Simulation summary

* Sc2InF9 [#65]: DFT-PBEsol (remark: without LO-TO splitting) highest zone-center phonon frequency 626 cm⁻¹
* TaBiBa2O6 [#123]: DFT-PBEsol formation energy -2.4 eV per atom
* Li3K3PAs [#160]: PET-MAD-S 1.6 (machine-learned potential) lowest optical phonon at the zone centre (negative if imaginary) 60.22 cm⁻¹
* SnCSi2O8 [#143], constrained to the GeCSi2O8 lattice: DFT-PBE mean distance to the nearest neighbour 1.535 Å, mean distance from the Sn site to its 4 nearest neighbours 1.963 Å